{"formula": "amorphous In-Ga-Zn-O (In:Ga:Zn = 10:1:1)", "case": "O atom (bonded to 4 In; 3.47 Å from the defect) at interstitial H (charge -1; as H on metal; nearest metals In at 1.9 Å, In at 2.0 Å, Ga at 2.8 Å, Ga at 3.0 Å and In at 3.1 Å)", "xc": "r2SCAN", "remark": "not checked against measurements; a learned potential made the glass; usually not the lowest form at this charge; without the cell's charged background, about 0.2 eV higher per unit of positive charge; with the core hole its sign may differ", "initial-state O 1s binding-energy shift (relative to its element's mean in the defect-free film) [eV]": 0.23, "initial-state O 1s binding-energy shift (relative to the same atom without the defect) [eV]": -0.03}
{"formula": "gaseous GaMe2(CF3)", "case": "name: dimethyl(trifluoromethyl)gallium", "xc": "binary-encounter-Bethe (BEB) theory on Hartree-Fock orbitals with an ωB97M-V threshold", "remark": "not checked against measurements", "electron-impact ionization rate coefficient (Maxwellian electrons, kT = 2 eV) [m³/s]": 1.4e-16, "electron-impact ionization rate coefficient (Maxwellian electrons, kT = 3 eV) [m³/s]": 1.4e-15, "electron-impact ionization rate coefficient (Maxwellian electrons, kT = 5 eV) [m³/s]": 1.1e-14, "electron-impact ionization rate coefficient (Maxwellian electrons, kT = 10 eV) [m³/s]": 6.7e-14}
{"formula": "WSi2 (tungsten disilicide)", "sg": "#139", "case": "cleavage on the (100) plane, C11b crystal, 3.21 × 15.60 Å cell with a stepped cleavage surface", "xc": "r²SCAN+rVV10 on r²SCAN geometries", "remark": "not checked against measurements", "relaxed work of separation (both faces together, for the lowest structure found in r2SCAN) [J/m²]": 5.94}
{"formula": "dmap adsorbed on Al/Ni-terminated NiAl(110)", "case": "dmap: 1-dimethylamino-2-propoxide", "xc": "rev-vdW-DF2", "remark": "this method missed its lab check", "formation energy (against CH4(g), H2O(g), NH3(g) and H2(g)) [eV]": 2.96}
{"formula": "Co solute at the fcc Cu Σ3 (111)[1-10] STGB (coherent twin)", "case": "occupying Cu lattice sites, 3.01 solutes per nm²", "xc": "PBEsol", "remark": "the solute's site lies off the boundary plane", "magnetic moment of the Co solute [μB]": 1.17}
{"formula": "GaN (gallium nitride)", "case": "Al interstitial (Al_i), chemical potentials referenced to the elemental phases", "xc": "r²SCAN with HSE06 band edges", "remark": "a lower state may be missing; an unsure finite-size correction; not checked against measurements", "formation energy with Fermi level in mid gap [eV]": 3.47, "most stable charge with Fermi level in mid gap [e]": 3}
{"formula": "IrAl", "sg": "#221", "case": "antisite disorder, chemical long-range order 0.75 on a scale from 0 for random to 1 for ordered", "xc": "PBEsol", "remark": "a cell changed shape, which a film might not allow", "density [g/cm³]": 13.2, "volume change from the perfect crystal with as many sites (uncertain by 0.5 points or more) [%]": 3.0}
{"formula": "Ce-doped polar orthorhombic Hf0.5Zr0.5O2 (Pca2₁) with Ce on 6.25% of cation sites", "case": "(001) film, +1% biaxial strain, Hf15Zr15Ce2O64 SQS cell, homogeneous polarization switching via Pbcm with O crossing the cation planes", "xc": "r²SCAN+rVV10", "remark": "not checked against measurements", "switching barrier [meV per formula unit]": 150.3, "energy of the reversed state relative to the start, with the dopants left in place [meV per formula unit]": 0.1, "spontaneous polarization (half the charge switched along c) [μC/cm²]": 69.8}
{"formula": "SiH2(OH)-Si(SiH3)2GeH3/H2O etch reaction (SiGe cluster model, Si-Si bond breaking, aqueous)", "case": "direct mechanism in pure water, no adduct, 3 extra explicit H2O", "xc": "B3LYP-D4/C-PCM", "remark": "this method missed its lab check", "Gibbs energy rise at 25 °C (between the two points that set ωB97M-V's barrier) [kJ/mol]": 93.9}
{"formula": "HCl* dissociation to Cl* and H* on the Al-terminated RuAl(100) surface", "xc": "optB88-vdW//rev-vdW-DF2", "remark": "the same calculation in rev-vdW-DF2 missed its lab check; no saddle was found on the path", "energy of the proposed path's top above the adsorbed reactant [eV]": 0.14, "energy of the proposed path's top relative to the gas-phase reactant [eV]": -0.18}
{"formula": "LaIr4B4", "sg": "#86", "case": "r2SCAN-optimized geometry", "xc": "HSE06 + Boltzmann transport with a constant mean free path", "remark": "not checked against measurements", "transverse orbital magnetoresistance Δρ/ρ (averaged over three axes, with field times mean free path at 100 T nm) [%]": 2.5, "transverse orbital magnetoresistance Δρ/ρ (averaged over three axes, with field times mean free path at 1000 T nm) [%]": 61, "longitudinal orbital magnetoresistance Δρ/ρ (averaged over three axes, with field times mean free path at 100 T nm) [%]": 1.2, "longitudinal orbital magnetoresistance Δρ/ρ (averaged over three axes, with field times mean free path at 1000 T nm) [%]": 35}
{"formula": "Ag(111) (clean surface)", "case": "ordered monolayer of the thiol C18H38S (R-SH → RS* + ½ H2, R = octadecyl), grafting density 3.97 molecules/nm², 2 per simulation cell", "xc": "r²SCAN+rVV10 on rev-vdW-DF2 geometries", "remark": "not checked against measurements", "work function of the uncoated surface [eV]": 4.56}